- Fe3Pt2Ni intermetallic (C2/m, no. 12): r2SCAN meta-GGA near-Fermi-level density of states (DOS, window half-width ≈ 0.2 eV) 0.571 states/eV per atom, spin polarisation in the vicinity of the Fermi level -49.08 %, largest local spin magnetic moment μ_spin 3.183 μ_B
- YCuTe2 (yttrium copper telluride) (C2/m, no. 12): GGA-PBEsol elastic-constant Debye temperature TD 218.8 K
- FOTb (Cmme, no. 67): r2SCAN-L magnetic moment per atom 0.0 μB/atom
- Ba4AgAu2Bi intermetallic (R-3m, no. 166): PET-OMat-S (machine-learned potential) elastic stiffness coefficient c44 12.30 GPa, Hill-averaged Poisson ratio 0.321, longitudinal sound speed in the polycrystalline material 2.244 km/s, polycrystalline transverse sound velocity 1.153 km/s, elastic-constant Debye temperature TD 116.2 K
- KBaSb (F-43m): DFT-LDA (remark: doubtful) mean high-frequency relative permittivity 6.348, direction-averaged n(0) 2.520
- PtNi4Al5 (P4/m): PET-OMat-S (machine-learned potential) atomic volume 13 Å^3/atom
- Nb3W4Mo intermetallic (P4/mmm, no. 123), -3% uniaxial strain along [110]: GGA-PBEsol spectral reflectance at 589 nm 59.40 %, index of refraction n for 193 nm light 1.013, extinction coefficient k at 193 nm 3.234
- elemental sulfur (S) (P2_1/c, no. 14): GW (G0W0@PBEsol) calculated energy band gap 3.5 eV [lab value: S (Fddd): band gap 2.6 eV (300 K)]
- TaVO4 (tantalum vanadium oxide) (Pmc2_1, no. 26): r2SCAN meta-GGA (remark: without LO-TO splitting) highest optical phonon frequency at Γ 789 cm-1
- HfNbInC (hafnium niobium indium carbide) (P-3m1, no. 164): GGA-PBEsol atomic volume 16 Å^3/atom
- stannite BeCu2Se4Sn (I-42m, no. 121), on the lattice of BeCu2GeSe4: r2SCAN meta-GGA mean nearest-neighbor separation 2.294 Å, mean Sn-site bond distance (CN = 4) 2.551 Å
- LaInS2 (lanthanum indium sulfide) (R-3m, no. 166), at 1.5 GPa: r2SCANh calculated energy band gap 2.1 eV